[DFT (r2SCAN)] BaNiZn (Pnma): enthalpy of formation = -0.07 eV per atom
[DFT (r2SCAN)] Fr2H6Pt (Fm-3m): enthalpy of formation = -0.44 eV per atom
[r2SCAN+rVV10] AuInS2 (P21): enthalpy of formation = -0.45 eV per atom
[DFT (r2SCAN)] Al2FeMn (Cmmm): enthalpy of formation = -0.29 eV per atom
[DFT (r2SCAN)] AlTiZn (Imma): enthalpy of formation = -0.37 eV per atom
[r2SCAN+rVV10] CsGdPo3Zn (Cmcm): enthalpy of formation = -1.04 eV per atom
[r2SCAN+rVV10] C17H18O5 (C2): enthalpy of formation = -0.27 eV per atom
[r2SCAN+U] MgNi2O6Te (P2_1/c): enthalpy of formation = -1.59 eV per atom
[DFT (r2SCAN)] Co4Cu10MnS20Sn5 (I-4): enthalpy of formation = -0.50 eV per atom
[DFT (r2SCAN)] Ba3Ge3In8 (Immm): enthalpy of formation = -0.37 eV per atom
[r2SCAN+rVV10] C14H10ClNO2 (P-1): enthalpy of formation = -0.15 eV per atom
[DFT (r2SCAN)] Li4PaS4 (C2/m): enthalpy of formation = -1.65 eV per atom
[r2SCAN+rVV10] KCuSnTe3 (P21/m): enthalpy of formation = -0.47 eV per atom
[DFT (r2SCAN)] Cr4NiTi9 (P6_3/mmc): enthalpy of formation = 0.00 eV per atom
[DFT (r2SCAN)] Ca3Rh2P2 (Pbcm): enthalpy of formation = -1.10 eV per atom
[DFT (r2SCAN)] YAsO4 (P21/c): enthalpy of formation = -2.57 eV per atom